Formula  Symmetry  Case  Functional  Result
ordered W0.5Mo0.5N  #194  biaxial ε_∥ = +1.6%, (0001) plane  PET-MAD-S 1.6 (machine-learned potential)  volume per atom 10 Å³ per atom
EuAgBi  #194  (0001) in-plane biaxial strain of +3%, no out-of-plane cell relaxation  DFT (PBE)  maximum local spin moment 7.043 Bohr magnetons
ordered Zr0.5Ti0.5Te2  -  freestanding sheet, in-plane ε_xx = ε_yy = +2.4%  DFT (LDA)  WF 5.2 eV
FePt2Ni9  #123  uniaxial strain ∥ [001]: +2%  DFT (PBE)  mean density of states in a window of roughly ±0.4 eV centred on E_F 1.284 states/eV per atom; DOS spin polarization near E_F -55.14 %; maximum local spin moment 2.916 Bohr magnetons; elastic strain energy 1.939 meV atom⁻¹; stress along the uniaxial loading direction (positive for tension) 3.016 GPa